Computed values

* rhombohedral PtAlO2 (R-3m): DFT (r2SCAN) reflectivity at 450 nm 32 %, reflectivity at 550 nm 28 %, reflectivity at 633 nm 40 %, reflectivity at 650 nm 42 %
* Y3Ga2Al7 (Cmmm): DFT (r2SCAN) reflectivity at 450 nm 59 %, reflectivity at 550 nm 57 %, reflectivity at 633 nm 58 %, reflectivity at 650 nm 59 %
* orthorhombic Fe2Ni (Cmcm): DFT (r2SCAN) reflectivity at 450 nm 55 %, reflectivity at 550 nm 57 %, reflectivity at 633 nm 56 %, reflectivity at 650 nm 56 %
* hexagonal ordered Hf0.5Ti0.5P (P63mc): DFT (r2SCAN) reflectivity at 450 nm 44 %, reflectivity at 550 nm 48 %, reflectivity at 633 nm 53 %, reflectivity at 650 nm 55 %